First-principles data

unsupported (-111) nanosheet comprising 6 cationic layers of m-HfO2 (P21/c), with 2 H2O taken up on each face, doped with 2 Y for Hf and 1 O vacancy per 44 Å² cell, dopants in the outermost cation layer by r2SCAN+rVV10 (remark: not checked against measurements; includes a lasting rearrangement of the host; sensitive to the arrangement of H) → change on doping in the vacuum-level step (face near the dopants minus far face) -0.42 eV
unsupported (001) nanosheet comprising 6 cationic layers of m-Hf0.5Zr0.5O2 (P21/c), Hf and Zr in alternate planes, 2×1 cell, bare, doped with 2 Sm for Hf and 1 O vacancy per 53 Å² cell, dopants in the middle layers by LDA on r2SCAN+rVV10 geometries (remark: not checked against measurements; includes a rearrangement of a face; its sign can depend on which middle layer the dopants took) → change on doping in the vacuum-level step (face with the higher vacuum level before doping minus face with the lower vacuum level before doping) -0.53 eV
unsupported (001) nanosheet comprising 6 cationic layers of orthorhombic Pca21-Hf0.5Zr0.5O2, polar axis c, Hf and Zr in alternate planes, 1×2 cell, with 2 × (OH⁻ added on the positive face and H⁺ added on the negative face), doped with 1 Zn for Hf and 1 O vacancy per 53 Å² cell, dopants in the outermost cation layer at the polarization's positive face by r2SCAN+rVV10 (remark: not checked against measurements; the doped film is only metastable; sensitive to the arrangement of H) → change on doping in the vacuum-level step (polarization's positive face minus polarization's negative face) 0.05 eV
unsupported (001) nanosheet comprising 6 cationic layers of orthorhombic Pca21-Hf0.5Zr0.5O2, polar axis c, Hf and Zr in alternate planes, 1×2 cell, with 2 × (OH⁻ added on the positive face and H⁺ added on the negative face), doped with 2 In for Hf and 1 O vacancy per 53 Å² cell, dopants in the middle layers by r2SCAN+rVV10 (remark: not checked against measurements; includes a rearrangement of a face; sensitive to the arrangement of H; its sign can depend on which middle layer the dopants took) → change on doping in the vacuum-level step (polarization's positive face minus polarization's negative face) -1.26 eV
freestanding (0001)-oriented film of wurtzite AlN (P63mc, 7 cation layers thick), 2×2 cell, with 3 × (OH⁻ added on the positive face and H⁺ added on the negative face), doped with 1 Y for Al per 33 Å² cell, dopants in the outermost cation layer at the polarization's negative face by r2SCAN+rVV10 (remark: not checked against measurements; includes a lasting rearrangement of the host; sensitive to the arrangement of H) → change on doping in the vacuum-level step (polarization's positive face minus polarization's negative face) 1.94 eV
a free-standing (0001) film of 7 cation layers cut from wurtzite (P63mc) GaN, 2×2 cell, with 3 × (OH⁻ added on the positive face and H⁺ added on the negative face), doped with 1 In for Ga per 35 Å² cell, dopants in the middle layers by PBEsol on r2SCAN+rVV10 geometries (remark: not checked against measurements; sensitive to the arrangement of H; its sign can depend on which middle layer the dopants took) → change on doping in the vacuum-level step (polarization's positive face minus polarization's negative face) -0.10 eV
unsupported (111) nanosheet comprising 6 cationic layers of orthorhombic Pca21-HfO2, polar axis c, with 1 × (OH⁻ added on the positive face and H⁺ added on the negative face), doped with 2 N for O and 1 O vacancy per 45 Å² cell, dopants in the outermost cation layer at the polarization's positive face by PBEsol on r2SCAN+rVV10 geometries (remark: not checked against measurements; includes a lasting rearrangement of the host; sensitive to the arrangement of H) → change on doping in the vacuum-level step (polarization's positive face minus polarization's negative face) 0.01 eV
unsupported (001) nanosheet comprising 6 cationic layers of orthorhombic Pca21-Hf0.5Zr0.5O2, polar axis c, Hf and Zr in alternate planes, 1×2 cell, with 2 × (OH⁻ added on the positive face and H⁺ added on the negative face), doped with 1 Y for Hf and 1 interstitial H per 53 Å² cell, dopants in the outermost cation layer at the polarization's negative face by LDA on r2SCAN+rVV10 geometries (remark: not checked against measurements; sensitive to the arrangement of H) → change on doping in the vacuum-level step (polarization's positive face minus polarization's negative face) 0.24 eV
unsupported (001) nanosheet comprising 6 cationic layers of orthorhombic Pca21-Hf0.5Zr0.5O2, polar axis c, Hf and Zr in alternate planes, 1×2 cell, with 2 × (OH⁻ added on the positive face and H⁺ added on the negative face), doped with 1 N for O and 1 F for O per 53 Å² cell, dopants in the outermost cation layer at the polarization's positive face by LDA on r2SCAN+rVV10 geometries (remark: not checked against measurements; includes a lasting rearrangement of the host; sensitive to the arrangement of H) → change on doping in the vacuum-level step (polarization's positive face minus polarization's negative face) -0.52 eV
unsupported (111) nanosheet comprising 6 cationic layers of orthorhombic Pca21-HfO2, polar axis c, with 1 × (OH⁻ added on the positive face and H⁺ added on the negative face), doped with 1 La for Hf and 1 interstitial H per 45 Å² cell, dopants in the outermost cation layer at the polarization's positive face by r2SCAN on r2SCAN+rVV10 geometries (remark: not checked against measurements; includes a lasting rearrangement of the host; sensitive to the arrangement of H) → change on doping in the vacuum-level step (polarization's positive face minus polarization's negative face) -0.73 eV
a free-standing (111) film of 6 cation layers cut from polar orthorhombic (Pca21) ZrO2, polar axis c, 1×2 cell, with 2 × (OH⁻ added on the positive face and H⁺ added on the negative face), doped with 2 Y for Zr and 1 O vacancy per 92 Å² cell, dopants in the middle layers by r2SCAN+rVV10 (remark: not checked against measurements; sensitive to the arrangement of H; its sign can depend on which middle layer the dopants took) → change on doping in the vacuum-level step (polarization's positive face minus polarization's negative face) -0.35 eV
a free-standing (-111) film of 6 cation layers cut from monoclinic (P21/c) ZrO2, with 2 H2O taken up on each face, doped with 1 Al for Zr and 1 interstitial H per 44 Å² cell, dopants in the second cation layer by PBEsol on r2SCAN+rVV10 geometries (remark: not checked against measurements; sensitive to the arrangement of H) → change on doping in the vacuum-level step (face near the dopants minus far face) -0.11 eV
freestanding (0001)-oriented film of wurtzite AlN (P63mc, 7 cation layers thick), 2×2 cell, with 3 × (OH⁻ added on the positive face and H⁺ added on the negative face), doped with 1 In for Al per 33 Å² cell, dopants in the outermost cation layer at the polarization's positive face by r2SCAN on r2SCAN+rVV10 geometries (remark: not checked against measurements; sensitive to the arrangement of H) → change on doping in the vacuum-level step (polarization's positive face minus polarization's negative face) 0.06 eV
a free-standing (-111) film of 6 cation layers cut from monoclinic (P21/c) Hf0.5Zr0.5O2, Hf and Zr in alternate planes, with 2 H2O taken up on each face, doped with 1 Ge for Hf per 44 Å² cell, dopants in the second cation layer at the face with the higher vacuum level before doping by PBEsol on r2SCAN+rVV10 geometries (remark: not checked against measurements; sensitive to the arrangement of H) → change on doping in the vacuum-level step (face with the higher vacuum level before doping minus face with the lower vacuum level before doping) 0.01 eV
free-standing (101) slab of tetragonal (P42/nmc) Hf0.5Zr0.5O2 with 6 cation layers, indexed on a 3.6 × 3.6 × 5.2 Å cell, Hf and Zr in alternate planes, with 2 H2O taken up on each face, doped with 1 Ti for Hf per 45 Å² cell, dopants in the outermost cation layer at the face with the higher vacuum level before doping by r2SCAN on r2SCAN+rVV10 geometries (remark: not checked against measurements; sensitive to the arrangement of H) → change on doping in the vacuum-level step (face with the higher vacuum level before doping minus face with the lower vacuum level before doping) -0.10 eV